Task: estimate the r2SCAN ΔSCF on r2SCAN+rVV10 geometries result for a surface Mo atom (bonded to 10 Mo, and to O and 2 N of the adsorbate; level with the adsorbate-free surface's top heavy atom) beside intact adsorbed N2O on bare Mo(110) surface (θ = 0.89 nm⁻²) (remark: at best metastable, as a reacted form is lower).
Answer: Mo 3d5/2 core-electron binding energy (CEBE) from E_F on a scale anchored to one measured line 228.19 eV, ΔE_B(Mo 3d5/2) relative to the substrate line 0.30 eV, initial-state term of ΔE_B(Mo 3d5/2) relative to the substrate line 0.39 eV and final-state (screening) contribution to the Mo 3d5/2 binding energy shift from the substrate line -0.09 eV